crystal  symmetry  system  method  work function [eV]
half-Heusler NiMnSb  F-43m  (110) surface, 10.3 Å film  LDA  4.46